Computed values

DFT-PBEsol gives SrTl2P2 (P63/mmc) a ΔE$_{f}$ of -0.37 eV/atom.

DFT-PBEsol gives SrO3 (Aea2) a ΔE$_{f}$ of -1.47 eV/atom.

r2SCAN+rVV10 gives SnNiO$_{3}$ (R-3) a ΔE$_{f}$ of -1.59 eV/atom.

TM gives B$_{4}$N$_{2}$PAs (P3m1) a ΔE$_{f}$ of -0.05 eV/atom.

DFT-PBEsol gives HfPbO$_{3}$ (R3c) a ΔE$_{f}$ of -2.58 eV/atom.

optB88-vdW gives CdMnV (I4mm) a ΔE$_{f}$ of 0.11 eV/atom.

DFT-HSE06 gives NaKRbP (P6$_{3}$mc) a ΔE$_{f}$ of -0.28 eV/atom.

PET-OMat-S (machine-learned potential) gives PtGeSi (Imm2) a ΔE$_{f}$ of -0.06 eV/atom.